Calculated properties

La2Ti2O7 (C2/m), at 600 K / r²SCAN / κL along a in a single 100 nm grain 2.7 W/(m K) / intragrain lattice thermal conductivity along b for a grain size of 100 nm 1.4 W/(m K) / lattice contribution to the thermal conductivity along c within one grain of size 100 nm 1.6 W/(m K)